Computed values

With PBEsol, we obtain for Cd3Zn5 (Pmm2) (at a pressure of 12 GPa) an atomic volume of 14.8 A^3/atom.

Calculations on Na2ZnVO4 (P-6m2) with SevenNet-l3i5 (machine-learned potential) yield an atomic volume of 13.4 A^3/atom.